DFT results

Formula	Case	Functional	Number of hafnium vacancies remaining	Number of oxygen vacancies remaining	Final N_int + N_off-site + N_antisite	Number of same-species replacements	Final displacement of the primary knock-on atom [Å]
HfO₂	O PKA, monoclinic baddeleyite, a < b < c, β = 99°, PKA coordinated by 4 Hf, 192-atom supercell at 0 K, recoil direction about 3° from [010] and 48° from the direction to a bonded neighbor, impact parameter 0.4 Å to the O atom 2.7 Å ahead, single trajectory at a PKA energy of 24.8 eV	r2SCAN molecular dynamics	0.00	1	2	2	0.1